Computed values

Compound; Space group; lab value; Theory; Calculated band gap E_g [eV]
orthorhombic Sr-Pd-Ga compound SrPd₂Ga₅; Immm, no. 71; -; r²SCAN; 0.00
monoclinic MgPtCm₂O₆; P2₁/c, no. 14; -; HSE; 3.81
Nb3PdCu; I4mm; -; r²SCAN; 0.00
defect chalcopyrite CdIn₂Te₄; -; band gap 1.15 eV (293 K, indirect, unpolarized, optical absorption); GW (G0W0 from r2SCAN); 1.87
Hf4IrCu; Cmmm; -; r²SCAN; 0.00
orthorhombic Ni₃MoO₄(TeO₃)₂; P2₁2₁2₁, no. 19; -; r2SCAN+U; 3.12
hexagonal Ti-Ni-Au compound Ti₃Ni₂Au₃; P6̄2m, no. 189; -; r²SCAN; 0.00
trigonal AuGeTe; P3m1, no. 156; -; r²SCAN; 0.00
triclinic copper zinc tungsten oxide CuZnW₂O₈; P1, no. 1; -; HSE; 3.60
cubic zinc manganese telluride ZnMn₂Te₄; Fd3̄m, no. 227; -; HSE; 0.00
orthorhombic Ti-Pd-Au compound TiPd₃Au₄; Immm, no. 71; -; HSE; 0.00
monoclinic C₅H₇AgO₂; P2₁/c, no. 14; -; HSE; 3.91
monoclinic cesium rubidium lanthanum bromide Cs₂RbLaBr₆; P2₁/c, no. 14; -; HSE; 5.86
Ba2TeSe; Pmmn; -; HSE; 2.39
cubic gold tantalum selenide Au₃TaSe₄; P4̄3m, no. 215; -; HSE; 1.29
3R-NbS₂; -; NbS2 (phase not stated): band gap 0 eV (a metal, no gap); HSE; 0.59